r2SCAN meta-GGA predicts that F on O's site in amorphous InGaZnO4 of low density (5.24 g/cm³) (charge -1, as a fluoride ion, with two electrons trapped near it, with F bonded to Zn at 1.98 Å, In at 2.20 Å) (remark: a learned potential made the glass; in a larger cell the conduction band may take its electrons) has a maximum harmonic wavenumber ν̃_max of the defect atoms, host held fixed of 341 cm^-1 and a QTAIM charge of that F atom of -0.79 e.